Simulation summary

According to B2GP-PLYP-D3(BJ)//ωB97X-D3(BJ), gaseous Mo(NH2)4⁻ (doublet, anion of: tetraamidomolybdenum) (remark: a ground state's spin is unsure) has an electronic spin-state splitting E<sub>quartet</sub> − E<sub>doublet</sub> of 0.17 eV. According to ωB97M-V//ωB97X-D3(BJ), gaseous RhMeF (name: fluoro(methyl)rhodium) has an electronic spin-state splitting E<sub>quartet</sub> − E<sub>doublet</sub> of 0.29 eV. According to ωB97M-V//ωB97X-D3(BJ), gaseous Ru(OMe)3 (name: trimethoxoruthenium) has an electronic spin-state splitting E<sub>quartet</sub> − E<sub>doublet</sub> of 0.51 eV. At the r²SCAN-D4//ωB97X-D3(BJ) level, gaseous IrOCl3⁻ (doublet, anion of: trichlorooxoiridium) (remark: a ground state's spin is unsure) shows an electronic spin-state splitting E<sub>quartet</sub> − E<sub>doublet</sub> of -0.07 eV. According to PBE0-D3(BJ)//ωB97X-D3(BJ), gaseous Mo(C2H4)(CO)3⁺ (doublet, cation of: tricarbonyl(ethylene)molybdenum) has an electronic spin-state splitting E<sub>quartet</sub> − E<sub>doublet</sub> of 0.33 eV. At the ωB97M-V//ωB97X-D3(BJ) level, gaseous Mo(CO)3(NH3)⁺ (doublet, cation of: amminetricarbonylmolybdenum) shows an electronic spin-state splitting E<sub>quartet</sub> − E<sub>doublet</sub> of 0.33 eV. According to r²SCAN-D4//ωB97X-D3(BJ), gaseous Ru(dmpd) (name: (2,4-dimethylpentadienyl)ruthenium) has an electronic spin-state splitting E<sub>quartet</sub> − E<sub>doublet</sub> of 0.22 eV. According to ωB97M-V//ωB97X-D3(BJ), gaseous IrFCl2⁺ (doublet, cation of: dichlorofluoroiridium) (remark: a ground state's spin is unsure) has an electronic spin-state splitting E<sub>quartet</sub> − E<sub>doublet</sub> of 0.03 eV. According to ωB97M-V//ωB97X-D3(BJ), gaseous Ru(NH2)2⁺ (doublet, cation of: diamidoruthenium) has an electronic spin-state splitting E<sub>quartet</sub> − E<sub>doublet</sub> of 0.23 eV. At the B2GP-PLYP-D3(BJ)//ωB97X-D3(BJ) level, gaseous FeH2(CO)2⁻ (doublet, anion of: dicarbonyldihydridoiron) shows an electronic spin-state splitting E<sub>quartet</sub> − E<sub>doublet</sub> of 0.75 eV. According to ωB97M-V//ωB97X-D3(BJ), gaseous RuF3(OH)⁺ (doublet, cation of: trifluoro(hydroxo)ruthenium) has an electronic spin-state splitting E<sub>quartet</sub> − E<sub>doublet</sub> of 0.38 eV. At the r²SCAN-D4//ωB97X-D3(BJ) level, gaseous Ta(O)H⁺ (doublet, cation of: hydridooxotantalum) (remark: a ground state's spin is unsure) shows an electronic spin-state splitting E<sub>quartet</sub> − E<sub>doublet</sub> of 0.29 eV. According to B2GP-PLYP-D3(BJ)//ωB97X-D3(BJ), gaseous Mn(CO)4 (name: tetracarbonylmanganese) (remark: a ground state's spin is unsure; spin-contaminated) has an electronic spin-state splitting E<sub>quartet</sub> − E<sub>doublet</sub> of 0.47 eV. At the ωB97M-V//ωB97X-D3(BJ) level, gaseous Ni(NMe2)2⁺ (doublet, cation of: bis(dimethylamido)nickel) (remark: a ground state's spin is unsure; spin-contaminated) shows an electronic spin-state splitting E<sub>quartet</sub> − E<sub>doublet</sub> of 0.06 eV. According to B2GP-PLYP-D3(BJ)//ωB97X-D3(BJ), gaseous NiF(dmamp)⁺ (doublet, cation of: (1-dimethylamino-2-methyl-2-propoxo)fluoronickel) (remark: spin-contaminated) has an electronic spin-state splitting E<sub>quartet</sub> − E<sub>doublet</sub> of 0.00 eV. According to PBE0-D3(BJ)//ωB97X-D3(BJ), gaseous RuClBr3⁺ (doublet, cation of: tribromochlororuthenium) has an electronic spin-state splitting E<sub>quartet</sub> − E<sub>doublet</sub> of 0.21 eV.